DFT results

* Ge₄H, ultrathin sheet, with F for the outermost H: optB88-vdW ionization potential (IP) 7.3 eV
* orthorhombic Ta₂VCN₂ (space group Amm2): MACE-MPA-0 (machine-learned potential) E_form -0.7 eV per atom
* (110) orthorhombic Li₇Sn₂ surface (space group Cmmm), 11.9 Å film: r²SCAN calculated energy band gap 0.0 eV
* Al4PAs2Sb (space group R3m), (11-20) surface, 4.1 Å film: PBEsol electron affinity 3.8 eV
* wurtzite HgS (space group P63mc), In substituting for Hg, 1 in 18: PBE+D3 (remark: doubtful: it includes the strain energy of another functional's geometry) substitution energy -0.4 eV
* orthorhombic Ta₂NbC₃ (space group Immm): PBEsol V/N 11 Å^3/atom
* hexagonal ordered Ta₀.₂Nb₀.₈N (space group P-6m2), C substitutional on N (C_N) (site 1 of 3), 1 in 20: PBEsol DOS within ~0.4 eV of EF 0.166 states/eV per atom
* HgSbSe₂S, ultrathin sheet: HSE06@PBE (remark: doubtful) ionization potential (IP) 6.1 eV
* CsCl-type LiAg (space group Pm-3m), (110) surface, 8.9 Å film: LDA DOS within ~0.2 eV of EF 0.314 states/eV per atom
* Sn3GeC4, sheet: SevenNet-0 (machine-learned potential) mean 2D Young's modulus 76.48 N/m
* Ni3Al4 (space group C2/m): RPBE (remark: doubtful: it includes the strain energy of another functional's geometry) E_form -0.4 eV per atom
* ordered CrI₂.₅Br₀.₅, ultrathin sheet: r²SCAN (remark: doubtful) electron affinity 4.4 eV
* cubic KLiTaNbO₆ (space group F-43m): LDA (remark: doubtful: the cell and its end members may not have kept one structure) E_mix (ref. K₂TaNbO₆ and Li₂TaNbO₆, both Fm-3m) 2.713 meV/atom
* RuNi2Si6 (space group Immm), (001) surface, 11.6 Å film: r²SCAN work function Φ 5.1 eV
* (010) orthorhombic VCrAs₂ surface (space group Pmc2₁), 18.5 Å film: LDA E_surf 2.6 J/m²
* tetragonal BaCu₂B₂O₆ (space group I4/mcm): MACE-MPA-0 (machine-learned potential) (remark: not the ground state) elastic stiffness constant C44 4.82 GPa, maximum zone-centre vibrational frequency of the computational cell 1248 cm⁻¹, isotropic Poisson ratio (VRH) 0.324